First-principles data

Compound, Space group, System, Functional, Remark, net spin magnetization integrated over the cell [μB]
cubic CuBC4N4, "P-43m, No. 215", "Bi at the C position, site fraction 1/16", r²SCAN, doubtful, 1